r2SCAN ΔSCF on r2SCAN+rVV10 geometries run on clean (111) surface of iridium, surface Ir atom (bonded to 9 Ir, and to O of the adsorbate; 0.1 Å above the adsorbate-free surface's top heavy atom) beside reacted MoOCl4 (split into Cl3MoO (on Ir) and Cl (on Ir)), coverage 0.98 × 10¹⁴ cm⁻² (remark: its lab check passed, but had no case like this; other products may be lower) finished: core-level Ir 4f7/2 binding energy (from the Fermi level, calibrated to one measured line) = 60.75 eV, core-level Ir 4f7/2 binding-energy shift (relative to the substrate's own line) = -0.06 eV, initial-state part of the Ir 4f7/2 shift (relative to the substrate's own line) = -0.10 eV, final-state (screening) part of the Ir 4f7/2 shift (relative to the substrate's own line) = 0.04 eV